## normal As-As bond with an extra O atom near the Al$_{2}$O$_{3}$/In$_{0.5}$Ga$_{0.5}$As(001) interface with As termination, top interface Al$_{2}$O$_{3}$/In$_{0.5}$Ga$_{0.5}$As(001) with As termination, no. 1, 1.2 Å on the In$_{0.5}$Ga$_{0.5}$As side
HSE06 results
remark: one site in one model; the passivant doesn't stay bonded at the defect; the defect moves or rebonds away from this site; includes a wider rearrangement of the stack; this method missed its lab check
ε(0/-2) − E$_{VBM}$, In$_{0.5}$Ga$_{0.5}$As: 0.18 eV